Crystal; Case; Functional; Remark; Quadrupole coupling C_Q of ¹⁷O [MHz]
amorphous InGaZnO4 (cooled at 270 K/ps); "O atom (bonded to 2 In, 1 Ga and 1 Zn; 2.89 Å from the defect) at interstitial H (charge -1; as H on metal; nearest metals Zn at 1.7 Å, In at 1.9 Å, Zn at 2.6 Å, Ga at 2.8 Å and Ga at 3.0 Å)"; LAK on r²SCAN geometries; "such values missed their lab check; a learned potential made the glass; usually not the lowest form at this charge; the sign means little, as η is near 1"; -2.70